DFT results

orthorhombic Y₂MoN₃ (yttrium molybdenum nitride) in Cmcm was studied in r2SCAN, where its crystallographic density D_x equals 6.61 g/cm^3, its energy relative to the most stable decomposition products equals 233 meV per atom and its cohesive energy E_c equals 6.00 eV per atom.
triclinic NiAuNO₅ in P1 was studied in r²SCAN+rVV10, where its crystallographic density D_x equals 5.70 g/cm^3, its energy relative to the most stable decomposition products equals 73 meV per atom, its cohesive energy E_c equals 3.94 eV per atom and its DOS at the Fermi level equals 0.13 per eV per atom.